* VMnH4 (space group P4/mmm): r2SCAN meta-GGA G 53 GPa, elastic modulus 136 GPa
* Sc2Ti3N6 (space group C2/m): r2SCAN meta-GGA G 150 GPa, elastic modulus 364 GPa
* Sb2B3N3TeBr (space group P321): r2SCAN+rVV10 G 30 GPa, elastic modulus 75 GPa
* NbPtGe (space group Pnma): r2SCAN meta-GGA G 57 GPa, elastic modulus 157 GPa